SevenNet-l3i5 (machine-learned potential) predicts that a neutral Te-on-Bi antisite defect (site 1 of 2) in Bi₄InTe₇ [P-3m1] (pure-element reservoirs, 36-atom supercell) (remark: doubtful: it includes the strain energy of another functional's geometry) has an E_form of 0.87 eV.
r²SCAN gives the neutral Ge self-interstitial in Ge₃Si₉Sn₄ [Pm] (pure-element reservoirs, 32-atom supercell) (remark: doubtful) an E_form of 3.50 eV.
HSE06 predicts that a neutral Ta-on-Nb antisite defect in NbTaW₆ [Cmmm] (pure-element reservoirs, 32-atom supercell) (remark: doubtful: it includes the strain energy of another functional's geometry) has an E_form of -0.12 eV.
r²SCAN predicts that a neutral Ti vacancy in C₆Hf₃NbTi₂ [C2/m] (pure-element reservoirs, 24-atom supercell) has an E_form of 9.00 eV.
PBEsol gives a neutral Al-on-Ca antisite defect in Ag₃Al₄Ca₂Mg [P-4m2] (pure-element reservoirs, 30-atom supercell) (remark: doubtful: a reported test of magnetic order or of stability may not show what is said of it) an E_form of 1.24 eV.
r²SCAN+SOC gives a neutral Pt-on-Nb antisite defect in Nb₂Pd₉Pt [P4/mmm] (pure-element reservoirs, 24-atom supercell) (remark: doubtful: it includes the strain energy of another functional's geometry) an E_form of 1.41 eV.
r²SCAN gives the neutral Ba self-interstitial in BaS₈Ti₄ [R-3m] (pure-element reservoirs, 26-atom supercell) an E_form of -2.62 eV.
PBEsol predicts that a neutral Ni-on-As antisite defect in AsBiNiO₅ [P-1] (pure-element reservoirs, 32-atom supercell) has an E_form of 3.46 eV.
HSE06 predicts that a neutral Pt vacancy (4-fold site) in RbPt2Se3 [R-3m] (24-atom cell, from the pure elements) (remark: doubtful: it includes the strain energy of another functional's geometry) has an E_form of 2.76 eV.
PBEsol gives a neutral Te vacancy in AuCsSeTe₂ [C2/c] (pure-element reservoirs, 40-atom supercell) an E_form of 0.30 eV.
AM05 gives a neutral Rh vacancy (site 3 of 3) in Rh₅V₃ [Amm2] (Rh-rich environment, 32 atoms per supercell) (remark: doubtful: it includes the strain energy of another functional's geometry) an E_form of 3.22 eV.
PET-OMat-S (machine-learned potential) predicts that a neutral P vacancy (next to 1 Ga and 3 In) in InGa3P2As2 [P3m1] (32-atom cell, from the pure elements) has an E_form of 1.95 eV.